DFT results

According to r²SCAN, WAlInSe6 (P-31c) has a volume per atom of 23.5 Å³/atom.